Calculations on a Ga atom (bonded to 5 O; to 4 O without the defect; 2.42 Å from the defect) at interstitial H (charge -1; as a hydroxyl; nearest metals Zn at 2.4 Å, Ga at 2.4 Å, Zn at 2.6 Å, Ga at 2.9 Å and Zn at 3.2 Å) in amorphous oxide with a metal composition of In:Ga:Zn = 1:3:6 with r2SCAN meta-GGA (remark: not checked against measurements; a learned potential made the glass; it may ionize in a larger cell; metals trap two of the electrons, and in HSE06 such forms are almost never as stable as charge +1; without the cell's charged background, about 0.2 eV higher per unit of positive charge; with the core hole its sign may differ) yield an initial-state Ga 1s binding-energy shift (relative to its element's mean in the defect-free film) of -0.44 eV and an initial-state Ga 1s binding-energy shift (relative to the same atom without the defect) of -0.33 eV.

Calculations on a Ga atom (with a share of the trapped electrons; neighbours O at 1.85, 1.88 and 1.90 Å; nearest metal In at 2.62 Å; 1.63 Å from the defect) at an O vacancy (charge 0; the missing O was bonded to 1 In, 1 Ga and 1 Zn; nearest metals In at 1.6 Å, Ga at 1.6 Å, Zn at 2.7 Å, Zn at 3.1 Å and Ga at 3.4 Å) in amorphous InGaZnO4 (a-InGaZnO4) with r2SCAN meta-GGA (remark: not checked against measurements; a learned potential made the glass; with the core hole its sign may differ) yield an initial-state Ga 1s binding-energy shift (relative to its element's mean in the defect-free film) of -0.27 eV and an initial-state Ga 1s binding-energy shift (relative to the same atom without the defect) of -0.06 eV.